DFT results

hybrid DFT (HSE06) predicts that half-Heusler TiPtGe has a computed direct band gap of 2.55 eV.
hybrid DFT (HSE06) gives K2LiLaBi2 in P-4m2 a computed direct band gap of 1.47 eV.
hybrid DFT (HSE06) gives Na3PO4 (trisodium phosphate) in Fm-3m a computed direct band gap of 3.48 eV.
PBE0 gives Li3AlF6 (lithium hexafluoroaluminate) in R3 a computed direct band gap of 11.63 eV, a density ρ of 2.87 g/cc and a formation energy with respect to competing phases of 10 meV atom⁻¹.
DFT (PBE) gives LiSbO3 in C2/m a computed direct band gap of 2.75 eV.
hybrid DFT (HSE06) gives Na2InSb in Fm-3m a computed direct band gap of 0.21 eV.
hybrid DFT (HSE06) gives Hf5Sn2Se12 in R-3m a computed direct band gap of 1.23 eV.
hybrid DFT (HSE06) gives RbAuCl3 in P42/mnm a computed direct band gap of 0.79 eV and a computed band-gap energy (incl. SOC) of 0.76 eV.
r²SCAN+rVV10 predicts that Al2Ge2O7 in P-31m has a computed direct band gap of 4.59 eV.
hybrid DFT (HSE06) gives Cs3AuC4 in Pmmm a computed direct band gap of 3.24 eV, a density ρ of 4.13 g/cc and a formation energy with respect to competing phases of 355 meV atom⁻¹.
r²SCAN+U gives NiPd2F6 in P312 a computed direct band gap of 1.88 eV.
hybrid DFT (HSE06) predicts that KAgAu2Se2 in C2/m has a computed direct band gap of 2.59 eV, a density ρ of 6.27 g/cc and a formation energy with respect to competing phases of -16 meV atom⁻¹.
hybrid DFT (HSE06) predicts that Lu2HfN3Cl in P-6m2 has a computed direct band gap of 3.04 eV.
r²SCAN+rVV10 predicts that β-CsCoO2 has a computed direct band gap of 0.50 eV.
DFT (PBE) predicts that MgMnCl6 in R-3 has a computed direct band gap of 1.19 eV.
HSE06+D3 gives BiCuS2 in P21/m a computed direct band gap of 1.06 eV, a computed band-gap energy (incl. SOC) of 0.67 eV, a density ρ of 6.70 g/cc and a formation energy with respect to competing phases of 82 meV atom⁻¹. In experiments on BiCuS2 (Pnma), the band gap is 1.65 eV. In experiments on BiCuS2 (emplectite, Pnma), the density is 6.38 g/cm³ (298 K).
DFT (PBE) predicts that Cs2AuBr in Fm-3m has a computed direct band gap of 3.21 eV.
hybrid DFT (HSE06) gives Sr2HgSn in Fm-3m a computed direct band gap of 0.61 eV, a density ρ of 6.19 g/cc and a formation energy with respect to competing phases of -45 meV atom⁻¹.
DFT (r2SCAN) gives RaPtO3 in P63mc a computed direct band gap of 2.41 eV.
hybrid DFT (HSE06) gives Cs2ThO3 in P63/mcm a computed direct band gap of 4.01 eV and a computed band-gap energy (incl. SOC) of 3.54 eV.
hybrid DFT (HSE06) gives Pb3S2I2 in C2/m a computed direct band gap of 1.96 eV.
PBE0 predicts that Cs2PbZnF6 in Fm-3m has a computed direct band gap of 7.23 eV, a density ρ of 5.85 g/cc and a formation energy with respect to competing phases of 5 meV atom⁻¹.
r²SCAN+U predicts that Ag3CoF6 in C2/m has a computed direct band gap of 1.08 eV.
hybrid DFT (HSE06) gives Na3Lu5Au2O10 in R-3m a computed direct band gap of 3.69 eV.
hybrid DFT (HSE06) predicts that K2PdPt2Se4 in Fmmm has a computed direct band gap of 1.38 eV.
r²SCAN+U predicts that NaNiF4 in Immm has a computed direct band gap of 1.12 eV.
r²SCAN+rVV10 predicts that RbK2Br3 in I4/m has a computed direct band gap of 4.63 eV.
DFT (PBE) gives ZnNiMn2F8 in Immm a computed direct band gap of 0.80 eV.
hybrid DFT (HSE06) gives HPO3 in Pbcm a computed direct band gap of 8.16 eV.
hybrid DFT (HSE06) gives LiTlMgTe2 in I-4m2 a computed direct band gap of 2.68 eV.
r²SCAN+rVV10 gives CuBrCl in Cm a computed direct band gap of 0.98 eV.
hybrid DFT (HSE06) gives KGaSn2S6 in P1 a computed direct band gap of 3.09 eV.